DFT results

Within RPBE//rev-vdW-DF2, the reaction Ni(iPr-dad)* → Ni* + iPr-dad* on Al/Ni-terminated NiAl(110) (iPr-dad: 1,4-diisopropyl-1,4-diazabutadiene) (remark: only an estimate, as no saddle converged) is found to have an intrinsic activation energy of the surface step, from the adsorbed reactant of 1.33 eV.
an intermediate of the gas-phase reaction Zr(N(CH3)2)4 + cyclo[OSiH2OSiH2] → Zr(OSiH2OSiH2N(CH3)2)(N(CH3)2)3 (singlet, with both the old and the new bonds; second reactant: a molecular model of a siloxane ring of two Si; surface modeled: silica) was studied in r2SCAN-D4//ωB97X-D3(BJ) (remark: not checked against measurements), where its relative enthalpy ΔH at 298 K (isolated reactants taken as zero) equals -124.3 kJ/mol.
Within HSE06 on r2SCAN+rVV10 geometries, scandium substituting for aluminum at the 180-degree domain wall on (101̄0) in wurtzite AlN (IDB* (zigzag) domain wall, total defect charge q = 0, one per 93 Å² of wall area, no bowing or kinks during wall motion) (remark: not checked against measurements) is found to have a domain-wall step barrier through the defect, easier direction of 3.044 eV, a domain-wall step barrier through the defect, harder direction of 3.161 eV, a maximum cumulative energy rise as the domain wall passes the defect, easier direction of 3.150 eV, an overall barrier to wall passage through the defect, higher-barrier direction of 3.167 eV and an activation energy for motion of an equal area of pristine domain wall of 3.071 eV.
a polar o-phase (Pca21) HfO₂ (111) film with 5 layers of metal ions and vacuum on both sides (polar c axis, 2 O replaced with F (2 F per O) on each face of a 45 Å² surface cell) was studied in r2SCAN+rVV10 (remark: not checked against measurements), where its bulk energy of the parent phase with respect to monoclinic P21/c bulk equals 44.8 meV per cation.
the gas-phase reaction SiH3(NSi2H6) + H2O → SiH3(OH) + disilazane (NSi2H6: disilylamido) was studied in CCSD(T)//PBE0-D3(BJ) (remark: not checked against measurements), where its ΔH_298K for the reaction equals -22.2 kJ/mol.
L12 ZrAl₃ (No. 221) (geometry optimized at the r²SCAN level) was studied in r2SCAN + spin-orbit coupling, where its average carrier speed at the Fermi level equals 9.18 ×10⁵ m/s.
Within RPBE on rescaled rev-vdW-DF2 geometries, Co/Si-terminated CoSi(100) with one Si atom 0.6 Å below the surface replaced by Ag (structural relaxation displaces silver from the site) (remark: the same calculation in rev-vdW-DF2 missed its lab check on pure metals) is found to have an impurity segregation energy, E(this site) − E(same site type 4.4 Å deep) of -1.20 eV.
Within r2SCAN on HSE06 geometries, a vacancy of Ge in zinc-blende SiGe (F-43m) (an ordered alloy, charge -1, spin 1/2, about Cs symmetry, nucleus: Ge with 4 Si at 2.40 to 2.42 Å, 6.26 Å from the atom with the most spin) (remark: a lower, rearranged state exists; the state is in doubt; the ground state is unsure) is found to have a site spin magnetisation (Voronoi-cell integration) of 0.015 electrons.
B1-phase Al₀.₆₇Sc₀.₃₃N with La occupying 2.08% of cation sites (fully relaxed Al₃₁Sc₁₆LaN₄₈ supercell, one special quasi-random structure) was studied in DFT (r2SCAN) (remark: not checked against measurements), where its a-axis lattice constant equals 4.259 Å.
the aqueous cleavage of the Zn-O bond of Zn(OH)(H2O)2-OZn(OH)(H2O)2 (a cluster model of an oxide of In, Ga, Zn or Sn, such as IGZO or ITO) by Cl⁻ (microsolvated by 3 additional H2O, etchant at 1 M, associative route (new group binds the metal first), not the lowest identified) was studied in PBE0-D3(BJ)/SMD//B3LYP-D4 (remark: this method missed its lab check; rough, as a constrained structure stands in for a saddle; the metal has fewer neighbors than in many solids, so may react far more easily than its film; the metal may hold too few waters; ωB97M-V's barriers on metals are below measured ones; forms with a further bridge, which can be much lower, were left out), where its maximum Gibbs energy rise from the reactants or any minimum to a later transition state at 25 °C equals 49.5 kJ/mol.
YAuPb (F-43m) was studied in r2SCAN + Boltzmann transport with electron-phonon scattering (remark: this method missed its lab check on Hall coefficients for a constant mean free path; it has a gap, or nearly one, in some functional, so may be no metal; may not be converged; the functionals disagree on the Hall coefficient's sign), where its ordinary Hall effect (OHE) coefficient at 295 K (weak field, negative for electrons) equals -547000 ×10⁻¹⁰ m³/C and its phonon-limited Hall mobility μH at 295 K equals 320000 cm² V⁻¹ s⁻¹.
An O atom (bonded to 1 In and 2 Ga; 2.76 Å from the defect) at an O vacancy (charge 0; the missing O was bonded to 1 Ga and 2 Zn; nearest metals Zn at 1.4 Å, Zn at 1.6 Å, Ga at 1.6 Å, Zn at 3.5 Å and Ga at 3.6 Å) in a-InGaZnO₄ at a low density of 5.24 g/cm³ was studied in DFT (r2SCAN) (remark: not checked against measurements; a learned potential made the glass; with the core hole its sign may differ), where its O 1s XPS binding energy shift (initial-state approximation) referenced to the mean of all O sites in the defect-free film equals -0.61 eV and its initial-state oxygen 1s core-electron binding energy minus that of the same atom without the defect equals -0.03 eV.